Computed values

We ran r2SCAN on oxygen vacancy with 2 incorporated fluorine atoms near the interface of amorphous Al2O3 on amorphous InGaZnO4 (1.4 Å into the amorphous Al2O3 from interface 2) (remark: one site in one model; a nearby site is lower; a lower state of another sort isn't counted; a lower structure may be missing; not checked against measurements) and found that its binding energy of 2 F atoms relative to separate interstitials 4.2 Å into amorphous Al2O3 (positive if bound), Fermi level at the amorphous InGaZnO4 valence-band edge is 2.25 eV, its dissociation energy into 2 separate interstitial F atoms 4.2 Å into amorphous Al2O3 (positive if bound), Fermi level at midgap in amorphous InGaZnO4 is 2.25 eV and its interstitial-F binding energy (positive if bound) relative to 2 separate F_i 4.2 Å into amorphous Al2O3, Fermi energy at the a-InGaZnO4 CBM is 2.25 eV.